First-principles data

| formula | functional | elastic constant C44 [GPa] | Poisson's ratio (Hill average) | longitudinal speed of sound in a polycrystal [km/s] | transverse speed of sound in a polycrystal [km/s] | elastic Debye temperature [K] | experimental value |
|---|---|---|---|---|---|---|---|
| trigonal lithium niobate | SevenNet-0+D3(BJ) (machine-learned potential) | 45.99 | 0.291 | 6.126 | 3.325 | 500.4 | C44 60 GPa (single crystal), Poisson's ratio 0.25, longitudinal speed of sound 7.4 km/s, transverse speed of sound 3600 m/s (single crystal, quasi-shear wave, about 5 deg from Z axis in Y-Z plane), Debye temperature 503 K (diffraction, niobium-rich crystal, X-ray Debye-Waller factor) |